| formula | symmetry | functional | bulk modulus [GPa] |
|---|---|---|---|
| GeRu₂Si | #123 | PBEsol | 257 |
| Zr2NbCN2 | P-3m1 | PBEsol | 278 |